Simulation summary

Task: estimate the r2SCAN ΔSCF on r2SCAN+rVV10 geometries result for a surface O atom (bonded to Ga, and to Hf of the adsorbate; 1.1 Å above the adsorbate-free surface's top heavy atom) beside reacted HfCl4 (split into Cl3Hf (on Ga and O) and Cl (on Ga)) on pristine (010) facet of β-phase Ga2O3 (areal coverage of 0.73 per square nanometer) (remark: its lab check passed, but had no case like this; the surface is metastable, as it has a lower form; other products may be lower).
Answer: core-level O 1s binding energy (from the vacuum level of the adsorbate-free surface, calibrated to one measured line) 535.62 eV, core-level O 1s binding-energy shift (relative to the substrate's own line) -0.72 eV, initial-state part of the O 1s shift (relative to the substrate's own line) -0.61 eV and final-state (screening) part of the O 1s shift (relative to the substrate's own line) -0.11 eV